Simulation summary

HISS run on monoclinic zirconium dioxide (space group P2₁/c), N(O) defect, O site in a shell of 3 Zr, mean radius 2.09 Å, charge states +1 and 0 with net moments of 0 μB and 1 μB respectively (remark: one charge is never the lowest (negative U); a lower electronic state was found; from an extrapolated curve; such values missed their lab check) finished: relaxation energy (charge 0, from the geometry of charge +1) = 4.59 eV
DD-r2SCAN run on wurtzite zinc(II) oxide (space group P6₃mc), Os(Zn) defect, spin magnetic moments of 2 and 3 μB in charge states +2 and +1, respectively, metastable in charge state +2 (remark: a lower electronic state was found; the spin is unsure; from an extrapolated curve; such values missed their lab check) finished: relaxation energy (charge +1, from the geometry of charge +2) = 1.34 eV, Huang Rhys factor (charge +1, from the geometry of charge +2) = 53
DD-r2SCAN run on cubic cadmium telluride, Sb(Cd) defect, M_tot = 0 μ_B at q = +1, M_tot = 1 μ_B at q = 0 (remark: from an extrapolated curve; such values missed their lab check) finished: relaxation energy (charge 0, from the geometry of charge +1) = 0.78 eV
HISS run on ZB gallium(III) arsenide, V(As)-Be(Ga) associate, spin magnetic moments of 0 and 1 μB in charge states 0 and -1, respectively, metastable in charge state 0 (remark: one charge is never the lowest (negative U); such values missed their lab check) finished: relaxation energy (charge 0, from the geometry of charge -1) = 0.43 eV, Huang Rhys factor (charge 0, from the geometry of charge -1) = 33, effective phonon energy (charge 0, along the 0/-1 configuration coordinate) = 13 meV, relaxation energy (charge -1, from the geometry of charge 0) = 0.49 eV, Huang Rhys factor (charge -1, from the geometry of charge 0) = 35, effective phonon energy (charge -1, along the 0/-1 configuration coordinate) = 14 meV
DD-r2SCAN run on rhombohedral LAO (space group R3̄c), N(O) defect, spin magnetic moments of 1 and 2 μB in charge states +2 and +1, respectively, metastable in charge state +1 (remark: one charge is never the lowest (negative U); from an extrapolated curve; such values missed their lab check) finished: relaxation energy (charge +1, from the geometry of charge +2) = 1.31 eV, Huang Rhys factor (charge +1, from the geometry of charge +2) = 50
DD-r2SCAN run on alpha-aluminum oxide (space group R3̄c), V(O)-La(Al) associate, M_tot = 1 μ_B at q = +1, M_tot = 0 μ_B at q = 0 (remark: such values missed their lab check) finished: relaxation energy (charge +1, from the geometry of charge 0) = 1.49 eV, Huang Rhys factor (charge +1, from the geometry of charge 0) = 27, effective phonon energy (charge +1, along the +1/0 configuration coordinate) = 48 meV, relaxation energy (charge 0, from the geometry of charge +1) = 1.45 eV, Huang Rhys factor (charge 0, from the geometry of charge +1) = 25, effective phonon energy (charge 0, along the +1/0 configuration coordinate) = 48 meV
HSE06 run on wurtzite gallium(III) nitride (space group P6₃mc), V(N)-Mn(Ga) associate, M_tot = 3 μ_B at q = +2, M_tot = 4 μ_B at q = +1 (remark: such values missed their lab check) finished: relaxation energy (charge +2, from the geometry of charge +1) = 0.65 eV, Huang Rhys factor (charge +2, from the geometry of charge +1) = 16, effective phonon energy (charge +2, along the +2/+1 configuration coordinate) = 34 meV, relaxation energy (charge +1, from the geometry of charge +2) = 0.76 eV, Huang Rhys factor (charge +1, from the geometry of charge +2) = 19, effective phonon energy (charge +1, along the +2/+1 configuration coordinate) = 35 meV
r2SCAN run on sphalerite zinc telluride, Sn(Zn) defect, M_tot = 1 μ_B at q = +1, M_tot = 0 μ_B at q = 0 (remark: such values missed their lab check) finished: relaxation energy (charge +1, from the geometry of charge 0) = 0.23 eV, Huang Rhys factor (charge +1, from the geometry of charge 0) = 17, effective phonon energy (charge +1, along the +1/0 configuration coordinate) = 13 meV, relaxation energy (charge 0, from the geometry of charge +1) = 0.25 eV, Huang Rhys factor (charge 0, from the geometry of charge +1) = 18, effective phonon energy (charge 0, along the +1/0 configuration coordinate) = 13 meV
HSE06 run on beta-Si3N4 (space group P63/m), Ge on Si's site next to Ge on Si's site, net spin 1 μB at charge -1 and 0 μB at charge -2, in a metastable form at charge -1 (remark: it has rearranged away from the named sites; one charge is never the lowest (negative U); such values missed their lab check) finished: relaxation energy (charge -1, from the geometry of charge -2) = 1.18 eV, Huang Rhys factor (charge -1, from the geometry of charge -2) = 51, effective phonon energy (charge -1, along the -1/-2 configuration coordinate) = 20 meV, relaxation energy (charge -2, from the geometry of charge -1) = 1.53 eV, Huang Rhys factor (charge -2, from the geometry of charge -1) = 53, effective phonon energy (charge -2, along the -1/-2 configuration coordinate) = 26 meV
DD-r2SCAN run on c-silicon, Crᵢ-Au(Si) associate, M_tot = 3 μ_B at q = 0, M_tot = 4 μ_B at q = -1 (remark: such values missed their lab check) finished: relaxation energy (charge 0, from the geometry of charge -1) = 0.10 eV, Huang Rhys factor (charge 0, from the geometry of charge -1) = 5.9, effective phonon energy (charge 0, along the 0/-1 configuration coordinate) = 16 meV, relaxation energy (charge -1, from the geometry of charge 0) = 0.09 eV, Huang Rhys factor (charge -1, from the geometry of charge 0) = 5.6, effective phonon energy (charge -1, along the 0/-1 configuration coordinate) = 15 meV
HSE06 run on beta-gallium(III) oxide, V(O)-Ca(Ga) associate, CN(Ga site) = 6 O at 2.00 Å on average, CN(O site) = 3 Ga at 1.87 Å on average, total moment 1 μ_B in the 0 charge state and 0 μ_B in the -1 charge state, using the metastable structure of the 0 charge state (remark: one charge is never the lowest (negative U); such values missed their lab check) finished: relaxation energy (charge 0, from the geometry of charge -1) = 1.30 eV, Huang Rhys factor (charge 0, from the geometry of charge -1) = 46, effective phonon energy (charge 0, along the 0/-1 configuration coordinate) = 23 meV, relaxation energy (charge -1, from the geometry of charge 0) = 1.48 eV, Huang Rhys factor (charge -1, from the geometry of charge 0) = 42, effective phonon energy (charge -1, along the 0/-1 configuration coordinate) = 31 meV
DD-RSH-CAM run on zinc-blende GeSi, Na(Ge) defect (remark: not converged with the cell's size; unreliable, as a larger cell changes the relaxation energy greatly) finished: relaxation energy (electron capture at charge 0) = 0.18 eV, mean phonon energy (electron capture at charge 0) = 31 meV